compound, case, method, remark, out-of-plane IR intensity per cell [km/mol]
α-cristobalite SiO2(101) surface with 2.4 trimethylsiloxy and 2.4 OH groups per nm², "band of the rock of CH3 bonded to Si (mixed with the Si-C stretch of CH3 bonded to Si; the 3rd highest in wavenumber of 3 such; one mode per cell) at the reacting site before the step O-H* + HfCl4 → O-HfCl3* + HCl, 1.6 nm² supercell", GGA-PBEsol, not checked against measurements; one of several forms of this termination, 0.8